Calculated properties

Crystal & Symmetry & Method & Crystallographic density Dx [g/cm3] & Energy above the lowest-energy combination of other phases [meV per atom] & Cohesive energy of the solid [eV per atom] \\
\hline
IrNaO₂ & R3̄m & DFT (r2SCAN) & 9.26 & 59 & 4.62 \\